When glassy Fe55Al7Zr7B31 is calculated with DFT (r2SCAN) (remark: a learned potential made the glass), the density (d) is 6.604 g/cc, the mean number of nearest neighbours is 11.7, the bond length averaged over all bonds is 2.459 angstrom and the E_form is -0.107 eV atom⁻¹.

When Si0.64B0.36O1.213N0.404 glass is calculated with r2SCAN with HSE06's shift (remark: a learned potential made the glass), the calculated Tauc optical gap is 5.61 eV and the refractive index at 633 nm is 1.594.

We ran r2SCAN+rVV10 on amorphous B58Si35O7 at 2.482 g/cm³ (remark: a learned potential made the glass) and found that its tensile modulus is 192 GPa, its mean number of nearest neighbours is 4.80, its bond length averaged over all bonds is 1.935 angstrom, its E_form is 0.0236 eV atom⁻¹ and its calculated pressure is -0.27 GPa.

When amorphous Si61Al39 oxide is calculated with r2SCAN+rVV10 (remark: a learned potential made the glass), the density (d) is 2.390 g/cc, the tensile modulus is 77.9 GPa, the mean coordination of the cations is 4.06, the bond length averaged over all bonds is 1.681 angstrom and the E_form is -3.00 eV atom⁻¹.

When W50Ta10B40 glass is calculated with DFT (r2SCAN) (remark: a learned potential made the glass), the density (d) is 15.40 g/cc and the E_form is -0.0467 eV atom⁻¹.

We ran r2SCAN+rVV10 on 72.6SiO2·19.1Al2O3·8.3K2O glass (remark: a learned potential made the glass) and found that its density (d) is 2.339 g/cc, its tensile modulus is 67.3 GPa, its mean coordination of the cations is 4.55, its bond length averaged over all bonds is 1.967 angstrom and its E_form is -3.00 eV atom⁻¹.

When Si0.63B0.23Al0.14O0.607N0.805 glass is calculated with r2SCAN with HSE06's shift (remark: a learned potential made the glass), the calculated Tauc optical gap is 4.93 eV and the refractive index at 633 nm is 1.778.

We ran DFT (r2SCAN) on amorphous Ti30Nb26Ta24Hf20 oxide (remark: a learned potential made the glass) and found that its total dielectric constant (electronic + ionic) is 22.5.

When 62.9ZnO·14.3Ga2O3·22.9WO3 glass is calculated with r2SCAN+rVV10 (remark: a learned potential made the glass), the density (d) is 5.787 g/cc, the tensile modulus is 69.0 GPa, the mean coordination of the cations is 4.47, the bond length averaged over all bonds is 1.926 angstrom and the E_form is -1.89 eV atom⁻¹.

When amorphous Hf56Ti33Bi11 oxide is calculated with DFT (r2SCAN) (remark: a learned potential made the glass), the total dielectric constant (electronic + ionic) is 22.5.

We ran DFT (r2SCAN) on 57.1SiO2·21.4Al2O3·21.4Y2O3 glass (remark: a learned potential made the glass) and found that its total dielectric constant (electronic + ionic) is 9.67.

We ran r2SCAN with HSE06's shift on Ga8Te56Se36 glass (remark: a learned potential made the glass) and found that its refractive index at 1550 nm is 4.147.